DFT results

With r²SCAN+rVV10, we obtain for La2V5Sb3 in Amm2 a density of 6.51 g/cm³, an energy above competing phases of 202 meV/atom, a cohesive energy of 4.68 eV/atom and a states at Fermi level of 0.61 per eV per atom.
With r²SCAN, we obtain for Mg3InN3 in P-31m an energy of formation of -0.4 eV/atom.
Calculations on SnSi3 in R-3m with r²SCAN yield a computed least direct gap of 0.37 eV.
Calculations on MnAu6Zn in Pcca with r²SCAN yield an energy of formation of -0.2 eV/atom.